Calculated properties

Calculations on Rb2SeCl4IBr (I4mm) (+2.4% biaxial strain in the (110) plane, other dimensions held) with PET-OMat-S (machine-learned potential) yield an elastic strain energy of 2.200 meV/atom and an average in-plane stress (tensile positive) of 0.386 GPa.

With HSE06 hybrid DFT, we obtain for Ti3Pt3Pb2Si (P3m1) a calculated minimum direct band gap of 1.519 eV.